Compound, Space group, Case, Theory, Remark, Result
Mn substituting for Ru at the Σ5 (210)[001] symmetric tilt grain boundary in RuAl with the CsCl structure, -, "most compressed Ru substitutional site, solute coverage 1/1.19 nm⁻²", DFT (r2SCAN), not checked against measurements, "segregation energy E_seg (zero: solute substituting in bulk RuAl, negative: bound) 0.26 eV"
a-In-Ga-O (cation ratio In:Ga = 2:1), -, "O atom (neighbours Ga at 1.91 Å (which has 4 O), In at 2.12 Å (5 O), In at 2.21 Å (5 O), In at 2.31 Å (6 O); 2.32 Å from the defect) at an O vacancy (charge 0; the missing O was bonded to 4 In; nearest metals In at 1.7 Å, In at 1.9 Å, In at 2.3 Å, In at 2.4 Å and Ga at 3.5 Å)", HSE06 ΔSCF on r²SCAN geometries, not checked against measurements; a learned potential made the glass; it may ionize in a larger cell, O 1s core-level binding energy shift relative to the O average in the defect-free film 0.09 eV
BaF2(111), -, "reaction Ba(C2H5)* + F* → Ba vacancy + BaF(C2H5)(g) at a top Ba atom (originally bonded to 7 F), 1.48 nm² supercell", ωB97M-V//r²SCAN+rVV10, not checked against measurements, etch product desorption energy 5.92 eV
cubic boron nitride, -, "hydrogen interstitial defect, total magnetic moment 1 μB for q = 0 and 0 μB for q = -1, metastable configuration at q = -1", DFT (r2SCAN), "such barriers missed their lab check, and real ones can be far lower", "Eb,n (classical, CC diagram, q = 0 before capture) 0.08 eV; Marcus barrier for electron capture in charge state 0 0.08 eV"
reaction Al(EtCp)Cl* → AlCl* + (EtCp)* on Al-terminated NiAl(100), -, -, harmonic transition-state theory on optB88-vdW//rev-vdW-DF2, "the same calculation in rev-vdW-DF2 missed its lab check on barriers; the barrier may be far too high, as the path may not begin at the reactant's lowest pose; no saddle, as the path falls straight to the products", log10 of the reverse reaction rate per site in s⁻¹ at unit coverages and 300 °C 0.6
TiN(001)/a-Al2O3/TiN(001) stack with 5.2 extra O atoms per nm², -, N atom (bonded to 6 Ti at 2.11 to 2.27 Å; bonded to the added Ti; in the electrode's outer plane) at Ti on Al's site (2.2 Å into the amorphous Al2O3 from the electrode's outer plane) in a stack, r²SCAN ΔSCF, "atoms' shifts narrowly missed their lab check; one small model of the interface; the stack has a lower, rebuilt form", N 1s core-level shift (CLS) referenced to the same atom in the defect-free cell 0.26 eV
"freestanding ZrO2 membrane with (001) faces and 6 cation layers, derived from the monoclinic P21/c polymorph", -, "2×1 in-plane supercell, bare slab, 2 Ga replacing Zr plus 1 O vacancy in a 54 Å² cell, dopants in the topmost cation layer", r²SCAN+rVV10, not checked against measurements, average ECN of Ga 4.35; average Ga bond length 1.913 Å; mean net atomic charge of Ga from Bader analysis 1.91 e; shortest Ga–Ga distance 3.57 Å; min. V_O–Ga spacing 2.25 Å; average change in the vectors between bonded atoms far from any dopant 0.01 Å
niobium(III) nitride (NbN), "Fm-3m, #225", "uniaxial strain ⊥ (110), zero transverse strain", DFT (PBEsol), "in r2SCAN the structure is unstable, or nearly so, even before it's strained", true stress at 36% elongation 51.4 GPa; true stress at 39% elongation 51.1 GPa; true stress at 42% elongation 50.6 GPa; true stress at 45% elongation 49.9 GPa
hydroxylated m-ZrO2(-111) at a bridging OH coverage of 4.5 nm⁻², -, "C atom (bonded to 3 H and C; one of 3 alike) of intact adsorbed dicobalt hexacarbonyl tert-butylacetylene, adsorbed at a surface density of 0.75 × 10¹⁴ per cm²", r²SCAN on r²SCAN+rVV10 geometries, "at best metastable, as a reacted form is lower; less sure, as electrons probably drifted into a level that the hole pulls down", "Bader charge on C in the core-hole state, including the charge of the hole -1.11 e; adsorbate Bader electron gain in the core-hole state (overstates charge transfer) 0.07"
Ti2CN, I41/amd, "Y migration by the vacancy mechanism, an ordered alloy, on Ti's site, paired with a vacancy of Ti", RPBE on r²SCAN geometries, not checked against measurements; activation energies built on it missed their lab check, "activation energy for migration in three dimensions 4.05 eV; highest saddle-point energy for solute jumps, relative to the most stable solute–vacancy pair 3.93 eV"
wurtzite AlN, P63mc, "Sc on Al's site next to interstitial N, charge -3, atom: Sc with 5 N at 2.10 to 2.14 Å, part of the defect", HSE06 ΔSCF on r²SCAN geometries, "such values missed their lab check, which had only other elements", Sc 2p core-level binding energy shift relative to substitutional Sc on the Al site in charge state 0 -2.33 eV
"Si2Cl6* → 2 SiCl3* over F-covered, Si-terminated TaSi2(10-12) at an F density of 15.7 nm⁻²", -, supercell area of 1.53 nm², harmonic transition-state theory on r²SCAN+rVV10//rev-vdW-DF2, "the same calculation in rev-vdW-DF2 missed its lab check on clean surfaces' barriers; the layer has a lower arrangement that the search missed; the barrier may be far too high, as the path may not begin at the reactant's lowest pose; the surface itself rearranges; counts from the reactant's rearranged layer; the top may be too high, as its layer is in a higher form than the reactant's; the search may have missed a lower arrangement of the layer; may include a further rebuilding of the surface; may be too fast, as any rise to the separated fragments isn't counted; further bonds break past the saddle", "log10(sr) at 300 °C, with sr the reactive sticking coefficient without blocking by the layer -40.0"
bilayer of a-Al2O3 on top of a-InGaZn4O7, -, Zn atom (bonded to 1 N at 1.90 Å and 3 O at 1.96 to 2.18 Å; bonded to the added N; 0.1 Å into the amorphous Al2O3 from the interface) at an O vacancy with 2 N in place of 2 O beside it (charge 0; 0.7 Å into the amorphous Al2O3 from the interface) in a stack, HSE06 ΔSCF, atoms' shifts narrowly missed their lab check; one small model of the interface; includes a wider rearrangement of the stack; atoms move off their sites; includes this model's interface dipole, EB − ⟨EB⟩ for Zn 2p (average taken inside the amorphous InGaZn4O7 without the defect) 0.41 eV
ScF3(100) at its fivefold site, -, "ligand transfer F* + BCl3 → Cl* + BFCl2, which hands Cl to a top Sc atom (originally bonded to 5 F; already with 1 Cl in place of as many F), 1.62 nm² supercell", RPBE//r²SCAN+rVV10, not checked against measurements, "reactant adsorption energy before reaction (negative means binding) -0.13 eV; ΔEr between separated reactants and separated products, surface in its lowest-lying structure found 0.24 eV"
HfSiO4 in non-crystalline form, -, "reaction Si-O + HCl → Si-Cl + H-O of one molecule with one Si-O bond, avg. over 2 typical bond sites", rev-vdW-DF2 on r²SCAN+rVV10 geometries, "barely checked against measurements; a learned potential made the glass; probably about 0.2 eV too low, to judge by coupled cluster on molecules; the search is unsure in glasses with a metal; many such bonds gave no path; the molecule may have easier ways to react; at some sites the attacked bond doesn't fully break; at some sites it includes the molecule's move from another atom, where it may react more easily", transition-state energy above the molecule's lowest state beside the bond 1.21 eV
"aqueous oxidation of the Si-Ge bond of Si(OH)2-Ge on an edge of a ten-atom cage cut from silicon and capped with H, as on a (100) face, with Si elsewhere (a cluster model of SiGe) by peracetic acid", -, multistep oxidation in 1 M etchant with 3 extra explicit solvent waters, r²SCAN-D4/SMD//B3LYP-D4, this method missed its lab check, "complexation free energy at 25 °C (reactant complex minus separated reactants) 5.4 kJ/mol; ΔG_TS1 referenced to the separate reactants (Si–O bond making and H transfer, T = 25 °C) 53.8 kJ/mol; ΔGIM relative to the sum of the isolated reactants (adduct intermediate, T = 25 °C) 48.1 kJ/mol; ΔG(isolated reactants → TS2) at 25 °C (Ge-O forms while Si-Ge and O-O break in TS2) 40.5 kJ/mol; ΔG of the product complex vs. separated reactants (25 °C) -431.2 kJ/mol"
gas-phase addition reaction of RuOF4 with SiH4 giving RuH(SiH3O)F4, -, -, ωB97X-D3(BJ), -, atomic charge of Ru in the first reactant from Hirshfeld population analysis 1.00 e; separation between the Si and H atoms of the second reactant's reacting bond 1.48 Å; Si–H Mayer bond order in the second reactant (reacting bond) 0.96; q_Hirshfeld(Si) in reactant 2 0.29 e
vanadium(III) nitride (VN), "P-6m2, #187", "migration of the chlorine interstitial, kick-out configuration with Cl in place of N at the energy minimum, taken at the highest saddle for 3D migration, with 3 N and 4 V around Cl", DFT (r2SCAN), -, nearest Cl–N separation 1.83 Å; nearest Cl–V separation 1.98 Å; distance between the Cl atom and the closest N site of the perfect lattice 1.34 Å; chlorine hopping distance 1.57 Å
SiO2/4H-SiC stack with (0001) and (000-1) interfaces, -, C atom (bonded to 1 H at 1.10 Å and 3 Si at 1.86 to 1.87 Å; bonded to the added H; 1.0 Å into the 4H-SiC from the interface at the Si face (0001) of 4H-SiC) at a Si vacancy with added 3 H (charge 0; spin moment 1 μB; 3.1 Å into the 4H-SiC from the interface at the Si face (0001) of 4H-SiC) in a stack, HSE06 ΔSCF, atoms' shifts narrowly missed their lab check; one small model of the interface; the mean of any spin-split line, C 1s core-level shift (CLS) referenced to the same atom in the defect-free cell 0.12 eV
reaction Ti(N(CH3)2)3(Cp)* + H* → Ti(N(CH3)2)3* + CpH* on N/Ti-terminated TiN(100), -, -, harmonic transition-state theory on optB88-vdW//rev-vdW-DF2, "the same calculation in rev-vdW-DF2 missed its lab check on barriers; the path may rise further; a lower path, on which other bonds change too, may exist; only an estimate, as no saddle converged", "log₁₀(k1/s⁻¹), forward step, per site with θ = 1 for each adsorbed reactant, T = 300 °C -2.2; log₁₀(k1/s⁻¹), forward step, per site with θ = 1 for each adsorbed reactant, T = 400 °C 0.6"
a-In-Zn-O (cation ratio In:Zn = 1:2), -, "O atom (of a hydroxyl; neighbours Zn at 2.04 Å (which has 4 O), In at 2.16 Å (6 O), Zn at 2.20 Å (5 O); H at 0.974 Å; 0.97 Å from the defect) at interstitial H (charge +1; as a hydroxyl; nearest metals Zn at 2.4 Å, Zn at 2.5 Å, Zn at 2.5 Å, In at 2.6 Å and Zn at 2.6 Å)", LAK ΔSCF on r²SCAN geometries, "a learned potential made the glass; without the cell's charged background, about 0.2 eV higher per unit of positive charge", O 1s core-level binding energy shift relative to the O average in the defect-free film 2.24 eV
Y atom inserted into amorphous Ta2O5, -, "net charge +3, Fermi energy at midgap, cell average over ground-state sites", PBEsol on r²SCAN geometries, not checked against measurements; a learned potential made the glass, E_sol (ref. bulk Y) -6.95 eV; solution energy referenced to the isolated Y atom -11.56 eV
reaction Si2Cl6* → 2 SiCl3* on Si-terminated PtSi(011) (axes b < a < c) precovered with 15.8 Si per nm², -, supercell area of 1.58 nm², RPBE//rev-vdW-DF2, "the search may have missed a lower arrangement of the layer; DFT didn't follow the whole path; the reactant is unbound in this method, so this means little", reaction barrier measured from the adsorbed reactant 1.36 eV
NH3-aided aqueous reaction of water with the SiGe model cluster Ge(OH)3-SiH3 that breaks the Ge–Si bond, -, "microsolvated by 3 extra waters, 1 mol/L etchant, associative route", ωB97M-V/SMD//B3LYP-D4, this method missed its lab check, "electronic complexation energy (reactant complex minus separated reactants) -48.6 kJ/mol; electronic energy of TS1 (Ge–O bond formation and H transfer) relative to the separated reactants -21.4 kJ/mol; ΔEel (separated reactants → INT1 adduct) -37.9 kJ/mol; relative electronic energy of TS2 (Ge-Si scission, separated reactants as zero) 59.5 kJ/mol; electronic energy of the post-cleavage intermediate Int2 (new ligand on the central atom) relative to the separated-reactant asymptote 48.0 kJ/mol; electronic energy of TS3 (H transfer) relative to the separated reactants 60.5 kJ/mol"